DFT results

compound & space group & system & functional & remark & result & experiment \\
\hline
orthorhombic Ca$_{2}$PdH$_{5}$ & Cmmm & - & r²SCAN+rVV10 & - & calculated bandgap 0.0 eV & - \\
trigonal CaSn$_{2}$N$_{2}$ & P-3m1 & - & r²SCAN, of the electrons alone, at long wavelengths & - & birefringence 0.481; optical refractive index 3.050 & - \\
tetragonal magnesium indium telluride & I-4 & - & r²SCAN+rVV10 & - & formation enthalpy -0.6 eV atom⁻¹ & - \\
trigonal PbZn(BO$_{3}$)I & P3 & - & r2SCAN meta-GGA & - & volume per atom 21 Å³ per atom & - \\
rhombohedral KLiNb$_{2}$O$_{6}$ & R3 & - & r²SCAN+rVV10 & - & total magnetic moment per atom 0.0 Bohr magnetons per atom & - \\
orthorhombic titanium dioxide & Pmmn & - & r²SCAN+rVV10 & without LO-TO splitting & highest optical phonon frequency at Γ 716 cm^-1 & TiO2 (rutile, P42/mnm): highest zone-centre phonon = 826 cm⁻¹ (Raman-active B2g mode) \\
monoclinic TaBr$_{2}$F & C2/m & - & rev-vdW-DF2 & - & volume per atom 24 Å³ per atom & - \\
cubic PtAsS & P2$_{1}$3 & wavelength: 633, thickness: 200 & DFT (PBEsol) & - & color coordinate b* -2; C* value in CIELAB colour space 7; α$_{sol}$ (flat surface) 52 %; visible light transmission (VLT) at 200 nm film thickness 0.0 %; hyperbolic window width ΔE 0.00 eV; polarization-dependent reflectance difference (633 nm) 0 points & - \\